PBE predicts that InAlO3 [R3c] (+3% biaxial strain in the (0001) plane) has a lattice parameter a of 5.355 Å, a unit-cell parameter c of 13.26 Å, a density ρ of 5.744 g/cm3, a mean NN distance of 1.984 Å, a minimum first-shell coordination distance d_min of O of 1.939 Å and a largest O–ligand distance in the first coordination shell of 2.327 Å.
PBEsol predicts that orthorhombic Ag3 Au3 Sn2 [Pmm2, orthorhombic] has a lattice parameter a of 3.024 Å, a b of 9.382 Å, a unit-cell parameter c of 5.307 Å, a density ρ of 12.70 g/cm3 and a mean NN distance of 2.875 Å.